compound; space group; method; result
AsPSe3; P21/c, no. 14; r²SCAN+D4; average volume per atom 27.1 Å3/atom
Hf2S; P63/mmc, no. 194; r²SCAN+rVV10; heat of formation -1.20 eV/atom